Simulation summary

Task: estimate the r2SCAN+rVV10 result for a film of cubic KI(100) on rhombohedral AlF3(01-12).
Answer: interface separation energy 0.473 J m⁻², minimum atom–atom distance between film and substrate 2.40 Å and interface dipole (ID) -2.30 eV

Task: estimate the r2SCAN+rVV10 result for R-3m RbTbSe2(0001) on I4/mmm Ba2ZrS4(001).
Answer: interface separation energy 0.248 J m⁻², minimum atom–atom distance between film and substrate 3.35 Å and interface dipole (ID) -1.69 eV

Task: estimate the r2SCAN+rVV10 result for a film of cubic YP(100) on hexagonal Ti2GaC(0001).
Answer: interface separation energy 2.62 J m⁻², minimum atom–atom distance between film and substrate 2.56 Å and contact potential V_c -0.814 eV

Q: What does r2SCAN+rVV10 give for a film of hexagonal NbGe2(0001) on hexagonal La(0001)?
A: The interface separation energy is 2.70 J m⁻², the minimum atom–atom distance between film and substrate is 2.76 Å and the contact potential V_c is 0.954 eV.

Task: estimate the r2SCAN+rVV10 result for W(110) on ZrO2(101) (tetragonal zirconia structure) (remark: this method failed a lab check: a work of adhesion's change between two substrates).
Answer: work of interfacial separation per unit area 1.79 J m⁻², W_adh (upper limit 2 × metal surface energy) 1.79 J m⁻² and θ_c 123 degrees

Q: What does r2SCAN+rVV10 give for a film of tetragonal Ba2PbO4(001) on cubic KHgF3(110)?
A: The interface separation energy is 1.12 J m⁻², the minimum atom–atom distance between film and substrate is 2.04 Å and the interface dipole (ID) is -2.04 eV.

Task: estimate the r2SCAN+rVV10 result for P6/mmm YB2(11-20) on C2/c Ta2O5(110) (remark: this method failed a lab check: work of separation).
Answer: interface separation energy 2.08 J m⁻²

Q: What does r2SCAN+rVV10 give for R-3m RbHoO2(10-14) on I-42d CuInSe2(101)?
A: The interface separation energy is 0.508 J m⁻², the minimum atom–atom distance between film and substrate is 1.82 Å and the interface dipole (ID) is -1.66 eV.

Task: estimate the r2SCAN+rVV10 result for a film of cubic GeTe(110) on cubic Mg2GeO4(110).
Answer: interface separation energy 1.49 J m⁻², minimum atom–atom distance between film and substrate 1.84 Å and interface dipole (ID) -0.137 eV

Task: estimate the r2SCAN+rVV10 result for P63/mmc MnBi(10-10) on I4/mmm Ba2ZnN2(001), fit 2 (remark: this method failed a lab check: work of separation).
Answer: interface separation energy 0.722 J m⁻²

Task: estimate the r2SCAN+rVV10 result for Cmcm NaAlF4(010) on Pnma GdAlO3(100).
Answer: interface separation energy 0.851 J m⁻², minimum atom–atom distance between film and substrate 2.19 Å and interface dipole (ID) -1.61 eV

Q: What does r2SCAN+rVV10 give for Pm-3m ThRh3(110) on Pnma LaYO3(100) (remark: this method failed a lab check: work of separation)?
A: The interface separation energy is 2.25 J m⁻².

Q: What does r2SCAN+rVV10 give for a film of cubic ZnSe(110) on cubic InP(110)?
A: The interface separation energy is 1.36 J m⁻², the minimum atom–atom distance between film and substrate is 2.33 Å and the interface dipole (ID) is 0.108 eV.

Q: What does r2SCAN+rVV10 give for a film of tetragonal HfO2(001) on trigonal Ge2Sb2Te5(0001), lattice match 2?
A: The interface separation energy is 0.325 J m⁻², the minimum atom–atom distance between film and substrate is 3.28 Å and the interface dipole (ID) is 0.185 eV.

Task: estimate the r2SCAN+rVV10 result for a film of cubic ZnSe(110) on tetragonal LaCuOSe(100), lattice match 2.
Answer: interface separation energy 0.514 J m⁻², minimum atom–atom distance between film and substrate 2.48 Å and interface dipole (ID) 0.967 eV

Task: estimate the r2SCAN+rVV10 result for a film of tetragonal V5Si3(110) on hexagonal Ti(10-11).
Answer: interface separation energy 4.63 J m⁻², minimum atom–atom distance between film and substrate 2.43 Å and contact potential V_c 0.732 eV

Task: estimate the r2SCAN+rVV10 result for a film of rhombohedral CaSnF6(01-12) on cubic ZnSe(110).
Answer: interface separation energy 0.419 J m⁻², minimum atom–atom distance between film and substrate 2.12 Å and interface dipole (ID) -0.815 eV

Q: What does r2SCAN+rVV10 give for a film of cubic MgO(100) on cubic Ar(100)?
A: The interface separation energy is 0.145 J m⁻², the minimum atom–atom distance between film and substrate is 3.27 Å and the interface dipole (ID) is 0.316 eV.

Q: What does r2SCAN+rVV10 give for a film of cubic Au(111) on rhombohedral NdAlO3(0001), lattice match 4 (remark: this method failed a lab check: work of separation)?
A: The interface separation energy is 0.670 J m⁻².

Task: estimate the r2SCAN+rVV10 result for a film of cubic Li(100) on cubic LaS(100).
Answer: interface separation energy 0.784 J m⁻², minimum atom–atom distance between film and substrate 2.34 Å and contact potential V_c 1.04 eV

Q: What does r2SCAN+rVV10 give for a film of cubic Ag(110) on cubic RuAl(110)?
A: The interface separation energy is 2.73 J m⁻², the minimum atom–atom distance between film and substrate is 2.64 Å and the contact potential V_c is -0.684 eV.

Task: estimate the r2SCAN+rVV10 result for I4/mmm BaO2(001) on P63mc ZnO(11-20).
Answer: interface separation energy 1.34 J m⁻², minimum atom–atom distance between film and substrate 2.07 Å and interface dipole (ID) -1.83 eV

Task: estimate the r2SCAN+rVV10 result for a film of cubic Ag(110) on monoclinic GdNbO4(010) (remark: this method failed a lab check: work of separation).
Answer: interface separation energy 0.592 J m⁻²

Task: estimate the r2SCAN+rVV10 result for a film of trigonal BaMg2P2(0001) on orthorhombic SiSe2(100), lattice match 2.
Answer: interface separation energy 0.219 J m⁻², minimum atom–atom distance between film and substrate 2.79 Å and interface dipole (ID) 0.169 eV